Simulation summary

We ran MS2 on the (11-20) facet of trigonal gallium aluminum phosphide (GaAl2P3) (P3m1) (5.8 Å thin film) and found that its ionization energy is 5.8 eV.

When a sheet of monoclinic yttrium chloride (YCl3) (C2/m) (1-layer slab) is calculated with PBE+D3(BJ), the ionization energy is 8.3 eV.

We ran PW91 on a sheet of GeSe and found that its ionization energy is 4.7 eV.

When a (11-20) film of aluminum nitride (AlN) (thickness ~11 Å, In replacing the outermost Al atoms) is calculated with PBEsol, the ionization energy is 5.2 eV.

When a sheet of hexagonal ordered InSe0.5S0.5 (P6_3mc) (3-layer stack) is calculated with r2SCAN+D3(BJ) (remark: doubtful), the ionization energy is 5.8 eV.

We ran HSEsol on a sheet of ordered Mo0.75W0.25S2 and found that its ionization energy is 6.3 eV.

We ran r2SCAN on tetragonal Rb2SiBrI5 (100) (I4mm) (11.8 Å thin film) and found that its ionization energy is 5.9 eV.

When rhombohedral Sc2CSe (11-20) (R-3m) (7.0 Å thin film) is calculated with PBE, the ionization energy is 4.0 eV.

When a sheet of CdCl2-type NiI2 (1-layer slab) is calculated with LDA (remark: not the ground state), the ionization energy is 5.3 eV.

We ran PBE on cubic HfOS (001) (P2_13) (11.3 Å thin film) and found that its ionization energy is 5.0 eV.

We ran PBEsol on the (100) surface of matlockite-type SrFBr (P4/nmm) (10.5 Å film) and found that its ionization energy is 5.8 eV.

When the (11-20) facet of rhombohedral yttrium aluminum oxide (YAlO3) (R-3c) (7.9 Å thin film) is calculated with LDA, the ionization energy is 6.7 eV.

We ran PBE+D3(BJ) on a sheet of monoclinic ordered HfSnSe1.5S2.5 (Cm) (1-layer slab) (remark: doubtful) and found that its ionization energy is 6.3 eV.

We ran LDA on rhombohedral ordered Cd0.4Zn0.6S0.8Se0.2 (11-20) (R3m) (8.0 Å thin film) and found that its ionization energy is 6.3 eV.

We ran vdW-DF on tetragonal Al5N3As2 (100) (I-4m2) (3.5 Å thin film) and found that its ionization energy is 3.7 eV.

We ran PBEsol on the (010) facet of orthorhombic tantalum oxide (Ta2O5) (Cmmm) (13.1 Å thin film) and found that its ionization energy is 5.7 eV.

We ran HSE06@PBE on a sheet of alpha-MoO3 (Pnma) (1 layer) and found that its ionization energy is 9.6 eV. When MoO3 (Pnma) is measured, the ionisation energy is 9.5 eV.

When the (010) surface of brookite TiO2 (Pbca) (13.9 Å film) is calculated with PBE, the ionization energy is 7.7 eV. When TiO2 (phase not stated) is measured, the ionisation energy is 7.3 eV.

When a sheet of magnesium aluminum hydride (MgAl2H8) is calculated with r2SCAN, the ionization energy is 8.2 eV.

We ran PBE on rutile CrO2 (001) (4.4 Å thin film) and found that its ionization energy is 6.4 eV.

We ran r2SCAN on rhombohedral AgBiAsI (11-20) (R3m) (10.4 Å thin film) (remark: doubtful: the cells may differ in a second way, such as a distortion that only some of them made, so their differences needn't come from the stated change) and found that its ionization energy is 5.2 eV.

We ran LDA on monoclinic Ga2GeSiO7 (010) (Cm) (8.1 Å thin film) and found that its ionization energy is 7.7 eV.

We ran HSE06@PBE on alpha-CsCl (110) (14.4 Å thin film) and found that its ionization energy is 6.4 eV. Experimentally, CsCl (Pm-3m) has an ionisation energy of 7.71 eV (photoelectric threshold).

We ran LDA on monoclinic ordered Sn0.2Ge0.8S0.2Te0.8 (010) (Cm) (4.2 Å thin film) and found that its ionization energy is 5.0 eV.

We ran r2SCAN+D3(BJ)+SOC on a sheet of monoclinic ordered HfS1.5Se0.5 (Cm) (1-layer slab) and found that its ionization energy is 6.3 eV.

When the (11-20) facet of rhombohedral rubidium lanthanum oxide (RbLaO2) (R-3m) (5.6 Å thin film) is calculated with HSE06@PBE, the ionization energy is 3.8 eV.

When a (110) film of indium phosphide (InP) (thickness ~8 Å, N replacing the outermost P atoms) is calculated with HSE06 (remark: doubtful: the step to a band edge, which was taken from another method's bands, may not hold here), the ionization energy is 5.4 eV.

We ran HSE06 on a sheet of rhombohedral CrSiTe3 (R-3) (1-layer slab) and found that its ionization energy is 5.3 eV.

We ran HSE06@PBE on the (11-20) surface of InAlPAs (R3m) (6.2 Å film) and found that its ionization energy is 5.7 eV.

When the (0001) surface of hexagonal Na3Bi (P63/mmc) (19.3 Å film) is calculated with PBE, the ionization energy is 2.8 eV.

When orthorhombic MnSeO3 (100) (Pnma) (9.0 Å thin film) is calculated with HSE06 (remark: not the ground state), the ionization energy is 7.0 eV.

We ran HSE06@PBE on a sheet of beta-InSe (1-layer slab) and found that its ionization energy is 6.4 eV.